First-principles data

Crystal  Space group  Theory  Result
La2NS  R-3m  DFT (r2SCAN)  modulus of rigidity 51.5 GPa; Young's modulus 132 GPa; Poisson coefficient 0.29; crystallographic density Dx 6.15 g/cm³; bulk modulus 103 GPa; elastic anisotropy (universal index) 0.47
H6O2KAlF6  Pa-3  DFT (r2SCAN)  number of 1s electrons per hydrogen atom in filled states 0.4; centroid of the occupied H 1s PDOS (E_VBM = 0) -6.50 eV; number of 2p electrons per fluorine atom in filled states 5.7; centroid of the occupied F 2p PDOS (E_VBM = 0) -1.27 eV
Ce3CuGeS7  P63  DFT (r2SCAN)  electron effective mass m* 15.00 m0
Zn3LiF8  Cm  DFT (r2SCAN)  NN Li–F separation 1.81 angstrom; NN Zn–F separation 1.82 angstrom
Lu5Gd3O12  P1  DFT (r2SCAN)  number of 5d electrons per gadolinium atom in filled states 1.2; centroid of the occupied Gd 5d PDOS (E_VBM = 0) -2.44 eV; number of 4f electrons per gadolinium atom in filled states 7.1; centroid of the occupied Gd 4f PDOS (E_VBM = 0) -2.01 eV; number of 5d electrons per lutetium atom in filled states 1.2; centroid of the occupied Lu 5d PDOS (E_VBM = 0) -2.46 eV
InGeBr3  Cmcm  r2SCAN+rVV10  splitting of the top two valence bands 0.10 eV
tetragonal Fe8Sr8O23  -  r2SCAN+U  bulk resistivity times mean free path along the axis where the product is largest 96.1 ×10⁻¹⁶ Ω m²; spin polarization P of the electric current 100 %
In3SbTe6  P2_1/m  r2SCAN+rVV10  modulus of rigidity 11.0 GPa; Young's modulus 28.7 GPa; Poisson coefficient 0.31; crystallographic density Dx 6.28 g/cm³; bulk modulus 22.2 GPa; elastic anisotropy (universal index) 4.3
C13H14Br2  P-1  r2SCAN+rVV10  atomic volume 10 Å^3/atom
C24H40O2  P-1  r2SCAN+rVV10  splitting of the top two valence bands 0.38 eV
ZrMn6Ga2Sn4  P6/mmm  DFT (r2SCAN)  magnitude of CQ(Mn) 25.4 MHz; highest ν_NQR(Mn) 7.61 MHz; gallium electric field gradient (Vzz) -11.5 ×10²¹ V/m²; electric field gradient asymmetry η at the gallium nucleus 0.00; magnitude of CQ(Ga) 47.7 MHz; highest ν_NQR(Ga) 23.8 MHz
In2Mg3Sc3  Pm  DFT (r2SCAN)  elastic stiffness C46 18.8 GPa
Mo6CaSe4S4  P1  DFT (r2SCAN)  atomic volume 20 Å^3/atom
ZnNi12As3  P4/mmm  DFT (r2SCAN)  Bader partial charge averaged over Ni sites 0.01 e; Bader partial charge averaged over Zn sites 0.31 e; Bader partial charge averaged over As sites -0.15 e
GaCo5Mn4  P4/mmm  DFT (r2SCAN)  largest spin magnetic moment in an atom-centered sphere 3.15 Bohr magnetons
LaCu2Zn2  I4/mmm  DFT (r2SCAN)  number of 5d electrons per lanthanum atom in filled states 2.6; normalized first moment of the occupied La 5d projected density of states about EF -2.26 eV; number of 4f electrons per lanthanum atom in filled states 0.2; normalized first moment of the occupied La 4f projected density of states about EF -1.67 eV; number of 3d electrons per copper atom in filled states 9.7; normalized first moment of the occupied Cu 3d projected density of states about EF -3.26 eV
CuPd4La2As3  P-4m2  DFT (r2SCAN)  abs. cross section per particle volume (small sphere in water, 400–700 nm) 17 μm²/μm³; abs. cross section per particle volume (small sphere in water, 700–1350 nm) 7.7 μm²/μm³
RuSbP  P2_1/c  DFT (r2SCAN)  atomic volume 19 Å^3/atom
IrEuSr3O6  R-3c  DFT (r2SCAN)  formation energy relative to the convex hull 0.0 meV/atom; cohesive energy per atom 5.48 eV atom⁻¹; crystallographic density Dx 7.30 g/cm³; SOC-corrected formation energy -2.611 eV atom⁻¹
MnBa3N3  P6_3/m  hybrid DFT (HSE06)  calculated E_gap 0.0 eV
PdRhV  Cmcm  DFT (r2SCAN)  modulus of rigidity 77.5 GPa; Young's modulus 208 GPa; Poisson coefficient 0.34; crystallographic density Dx 10.4 g/cm³; bulk modulus 218 GPa; elastic anisotropy (universal index) 0.76
SnRh5LaP2  P4/mmm  DFT (r2SCAN)  NN Rh–P separation 2.26 angstrom; NN Rh–Sn separation 2.67 angstrom; NN La–Rh separation 2.88 angstrom
C4H14Li2O12P4  C2/c  r2SCAN+rVV10 shifted to the HSE06 gap  direct absorption edge (α = 1 μm⁻¹) 7.88 eV; calculated onset–gap separation (E_onset − E_gap) 0.35 eV; direct absorption edge (α = 10 μm⁻¹) 8.79 eV; optical absorption coefficient for vertical transitions at a wavelength of 589 nm 0.00 per μm; η_max of an ideal 0.5 μm thick solar cell (direct transitions only) 0.0 %
Cd2MgCl6  C2/m  r2SCAN+rVV10  electron effective mass m* 0.44 m0